Calculated properties

La3YV4O16 (C222) by r2SCAN -> average on-site harmonic force constant for lanthanum 203 N/m, average on-site harmonic force constant for yttrium 168 N/m, average on-site harmonic force constant for vanadium 806 N/m, average on-site harmonic force constant for oxygen 229 N/m
hexagonal Am<sub>4</sub>OBr<sub>6</sub> (No. 186) by r²SCAN+rVV10 -> average on-site harmonic force constant for americium 81 N/m, average on-site harmonic force constant for oxygen 110 N/m, average on-site harmonic force constant for bromine 53 N/m
rhombohedral LiScSe<sub>2</sub> (No. 166) by r2SCAN -> average on-site harmonic force constant for lithium 17 N/m, average on-site harmonic force constant for scandium 116 N/m, average on-site harmonic force constant for selenium 97 N/m
monoclinic potassium trithiotellurite (No. 14) by r²SCAN+rVV10 -> average on-site harmonic force constant for potassium 36 N/m, average on-site harmonic force constant for tellurium 221 N/m, average on-site harmonic force constant for sulfur 95 N/m
hexagonal BaGeSi<sub>3</sub>O<sub>9</sub> (No. 188) by r2SCAN -> average on-site harmonic force constant for barium 81 N/m, average on-site harmonic force constant for germanium 462 N/m, average on-site harmonic force constant for silicon 751 N/m, average on-site harmonic force constant for oxygen 349 N/m
tetragonal LaAgOTe (No. 129) by r2SCAN -> average on-site harmonic force constant for silver 40 N/m, average on-site harmonic force constant for lanthanum 155 N/m, average on-site harmonic force constant for oxygen 115 N/m, average on-site harmonic force constant for tellurium 83 N/m
cubic Laves phase SrAl<sub>2</sub> by r2SCAN -> average on-site harmonic force constant for strontium 77 N/m, average on-site harmonic force constant for aluminum 61 N/m
wurtzite BAs (P63mc) by r2SCAN -> average on-site harmonic force constant for boron 267 N/m, average on-site harmonic force constant for arsenic 320 N/m
hexagonal SrCu (No. 194) by r²SCAN+rVV10 -> average on-site harmonic force constant for strontium 48 N/m, average on-site harmonic force constant for copper 66 N/m
KPrTe4 (P4/nbm) by r²SCAN+rVV10 -> average on-site harmonic force constant for potassium 27 N/m, average on-site harmonic force constant for praseodymium 105 N/m, average on-site harmonic force constant for tellurium 81 N/m
åkermanite-type Ba<sub>2</sub>MnGe<sub>2</sub>O<sub>7</sub> by r²SCAN+U -> average on-site harmonic force constant for barium 94 N/m, average on-site harmonic force constant for manganese 175 N/m, average on-site harmonic force constant for germanium 584 N/m, average on-site harmonic force constant for oxygen 221 N/m
Sr10FeRu4O20 (I4/m) by r²SCAN+U -> average on-site harmonic force constant for strontium 105 N/m, average on-site harmonic force constant for iron 241 N/m, average on-site harmonic force constant for ruthenium 509 N/m, average on-site harmonic force constant for oxygen 155 N/m
triclinic Pr<sub>2</sub>(C<sub>2</sub>O<sub>4</sub>)(HPO<sub>3</sub>)<sub>2</sub>·4H<sub>2</sub>O (No. 2) by r2SCAN -> average on-site harmonic force constant for praseodymium 235 N/m, average on-site harmonic force constant for hydrogen 249 N/m, average on-site harmonic force constant for carbon 886 N/m, average on-site harmonic force constant for phosphorus 979 N/m, average on-site harmonic force constant for oxygen 426 N/m
tetragonal Mg<sub>2</sub>Pt (No. 140) by r2SCAN -> average on-site harmonic force constant for magnesium 78 N/m, average on-site harmonic force constant for platinum 136 N/m
monoclinic Ag<sub>2</sub>CdGeTe<sub>2</sub>Se<sub>2</sub> (No. 5) by r²SCAN+rVV10 -> average on-site harmonic force constant for silver 55 N/m, average on-site harmonic force constant for cadmium 70 N/m, average on-site harmonic force constant for germanium 172 N/m, average on-site harmonic force constant for tellurium 111 N/m, average on-site harmonic force constant for selenium 119 N/m
C7H5KOS (C2/c) by r²SCAN+rVV10 -> average on-site harmonic force constant for potassium 38 N/m, average on-site harmonic force constant for hydrogen 227 N/m, average on-site harmonic force constant for carbon 765 N/m, average on-site harmonic force constant for oxygen 418 N/m, average on-site harmonic force constant for sulfur 177 N/m
CsAuF4 (Immm) by r2SCAN -> average on-site harmonic force constant for cesium 34 N/m, average on-site harmonic force constant for gold 580 N/m, average on-site harmonic force constant for fluorine 139 N/m
orthorhombic ZnInON (No. 26) by r2SCAN -> average on-site harmonic force constant for zinc 155 N/m, average on-site harmonic force constant for indium 246 N/m, average on-site harmonic force constant for oxygen 171 N/m, average on-site harmonic force constant for nitrogen 234 N/m
orthorhombic Ga<sub>2</sub>GeO<sub>5</sub> (No. 58) by r2SCAN -> average on-site harmonic force constant for gallium 301 N/m, average on-site harmonic force constant for germanium 597 N/m, average on-site harmonic force constant for oxygen 282 N/m
BiMnS2Br (C2/m) by r2SCAN -> average on-site harmonic force constant for bismuth 109 N/m, average on-site harmonic force constant for manganese 63 N/m, average on-site harmonic force constant for sulfur 103 N/m, average on-site harmonic force constant for bromine 51 N/m
La2ZnNiO6 (R-3) by r²SCAN+U -> average on-site harmonic force constant for lanthanum 169 N/m, average on-site harmonic force constant for zinc 184 N/m, average on-site harmonic force constant for nickel 533 N/m, average on-site harmonic force constant for oxygen 168 N/m
C10H6Cl6N2Zn (P-4b2) by r²SCAN+rVV10 -> average on-site harmonic force constant for zinc 88 N/m, average on-site harmonic force constant for carbon 753 N/m, average on-site harmonic force constant for nitrogen 630 N/m, average on-site harmonic force constant for hydrogen 232 N/m, average on-site harmonic force constant for chlorine 129 N/m
cubic ZnCo<sub>2</sub>S<sub>4</sub> (No. 227) by r2SCAN -> average on-site harmonic force constant for zinc 114 N/m, average on-site harmonic force constant for cobalt 270 N/m, average on-site harmonic force constant for sulfur 194 N/m
orthorhombic Sn<sub>3</sub>GeO<sub>8</sub> (No. 71) by r2SCAN -> average on-site harmonic force constant for tin 442 N/m, average on-site harmonic force constant for germanium 343 N/m, average on-site harmonic force constant for oxygen 252 N/m
cubic MgCd<sub>7</sub>Te<sub>8</sub> (No. 216) by r²SCAN+rVV10 -> average on-site harmonic force constant for magnesium 80 N/m, average on-site harmonic force constant for cadmium 77 N/m, average on-site harmonic force constant for tellurium 104 N/m
cubic Ag<sub>3</sub>TaTe<sub>4</sub> (No. 215) by r²SCAN+rVV10 -> average on-site harmonic force constant for silver 76 N/m, average on-site harmonic force constant for tantalum 242 N/m, average on-site harmonic force constant for tellurium 129 N/m
orthorhombic La<sub>3</sub>SbN<sub>2</sub> (No. 59) by r2SCAN -> average on-site harmonic force constant for lanthanum 134 N/m, average on-site harmonic force constant for antimony 64 N/m, average on-site harmonic force constant for nitrogen 114 N/m
orthorhombic LaCuO<sub>3</sub> (No. 57) by r2SCAN -> average on-site harmonic force constant for lanthanum 179 N/m, average on-site harmonic force constant for copper 392 N/m, average on-site harmonic force constant for oxygen 182 N/m
warwickite MgScO(BO<sub>3</sub>) by r2SCAN -> average on-site harmonic force constant for magnesium 158 N/m, average on-site harmonic force constant for scandium 283 N/m, average on-site harmonic force constant for boron 621 N/m, average on-site harmonic force constant for oxygen 303 N/m
U3O8(OH)2 (P-1) by r2SCAN -> average on-site harmonic force constant for uranium 690 N/m, average on-site harmonic force constant for oxygen 231 N/m, average on-site harmonic force constant for hydrogen 257 N/m
Cs2PtH6 (Fm-3m) by r2SCAN -> average on-site harmonic force constant for cesium 26 N/m, average on-site harmonic force constant for platinum 541 N/m, average on-site harmonic force constant for hydrogen 95 N/m
orthorhombic PtSiSb (No. 61) by r2SCAN -> average on-site harmonic force constant for platinum 226 N/m, average on-site harmonic force constant for silicon 180 N/m, average on-site harmonic force constant for antimony 173 N/m